DFT results

With SOGGA11, we obtain for wurtzite MgSe [#186] (+1.2% biaxial strain parallel to (10-10)) a volume of 27.7 Å³ per atom.